First-principles data

r2SCAN+rVV10 gives AlN in the flat-layer P6_3/mmc-type hexagonal structure (planarity imposed), 16.7% of cation sites occupied by Sc (zero pressure, one Al₄₀Sc₈N₄₈ SQS) a lattice parameter a of 3.359 Å and a lattice constant c of 4.212 Å.
PBE0-D3(BJ) gives the gas-phase reaction Fe(dmap)2 + H2O → Fe(OH)(dmap) + Hdmap (dmap: 1-dimethylamino-2-propoxo) (remark: not checked against measurements; a ground state's spin is unsure) a ΔH_rxn at 298 K of 55.5 kJ/mol and a molar reaction entropy Δ_rS_m at 298 K and 1 bar of 63 J/(mol K).
DFT-r2SCAN predicts that As_O in baddeleyite-type HfO₂ (O site, CN = 4 (Hf), d_avg = 2.20 Å, M = 0 μB (q = +3), 1 μB (q = +2), metastable at q = +2) (remark: it has rearranged away from the named sites; one charge is never the lowest (negative U); the host also self-traps holes; such values missed their lab check) has a 0 K emission peak width (FWHM) for capture of a VBM hole by the +2 charge state of 0.54 eV.
TASK gives N_O + F near the interface of amorphous Al₂O₃ on amorphous InGaZnO₄ (in the amorphous InGaZnO₄, 0.2 Å away from interface 1) (remark: one site in one model; a metastable level in HSE06; the same calculation in HSE06 missed its lab check) a thermodynamic charge-state transition energy (0/-1) measured from the valence band top of amorphous InGaZnO₄ of 1.34 eV.
DFT-HSE06 gives near-interfacial C-site Si in the SiO₂/4H-SiC(112̄0) system (2.0 Å into the 4H-SiC from interface 2, at a site bonded to 4 Si, Fermi level at the VBM of 4H-SiC, against Si and graphite) (remark: one site in one model; not checked against measurements) a formation energy of the defect with charge q = +1 of 2.01 eV, a formation energy of the defect with charge q = 0 of 2.59 eV and a formation energy of the defect with charge q = -1 of 5.87 eV.
LAK on r2SCAN geometries gives an O atom (bonded to 2 In and 2 Zn at 2.02 to 2.12 Å) in amorphous In-Ga-Zn-O (In:Ga:Zn = 4:2:3) (quenched, defect-free, sample ID 1) (remark: such values missed their lab check; a learned potential made the glass) a ¹⁷O quadrupolar coupling constant C_Q of 2.13 MHz.
ωB97M-V/SMD//B3LYP-D4 with no outer waters predicts that aqueous [Ga(CH3N5)(OH)(H2O)4]²⁺ (octahedral, singlet, ligand bound by 1 ring N, protonated at ring N; ligand, in any protonation state: 5-aminotetrazolate) has a Wiberg bond order between gallium and the coordinated ring nitrogen of 0.45, a WBI of the Ga–O(hydroxide) bond of 0.65, a smallest Ga–O(water) Wiberg bond index (WBI) of 0.35 and a WBI_max(Ga–OH₂) of 0.36.
r2SCAN-D4//PBE0-D3(BJ) predicts that the gas-phase reaction Al(C2H5)2(dmap) → Al(CH3N(CH2)CH2CH(CH3)O)(C2H5) + C2H6 (dmap: 1-dimethylamino-2-propoxide) (remark: the same calculation in ωB97M-V missed its lab check on main-group barriers) has a ΔH‡(298 K), single step of 206.2 kJ/mol.
rev-vdW-DF2 gives a 4-layer stack of H-MoTe2 in AbA CaC BcB CbC stacking (atomic planes listed from the bottom, A/B/C for anions and a/b/c for cations) (remark: not checked against measurements) an in-plane lattice constant held at the single-layer value of 3.523 Å, a binding energy per pair of adjacent layers of 23.21 meV/Å², an electrostatic potential offset between vacuum plateaus (top minus bottom) of 116.8 mV and an out-of-plane polarization P_2D (positive upward) of 1.034 pC/m.
scalar-relativistic MP2 gives an isolated pair of neutral C and V atoms (lowest electronic state found, spin-unrestricted) (remark: unlike r2SCAN's) a 2M_S at R = 0.5 Å of 1.
B2GP-PLYP-D3(BJ)//ωB97X-D3(BJ) predicts that the reaction Ir(PH₃)(g) + e⁻ → Ir⁻(g) + PH₃(g) (remark: not checked against measurements) has a 0 K thermochemical limit for the reaction of 0.82 eV.
HSE06 on r2SCAN geometries gives an O atom (bonded to 1 In and 2 Ga at 1.88 to 2.09 Å) in amorphous In-Ga oxide (In:Ga = 1:5) (defect-free, quenched sample 1) (remark: such values missed their lab check; a learned potential made the glass) a ¹⁷O quadrupolar coupling constant C_Q of 6.12 MHz.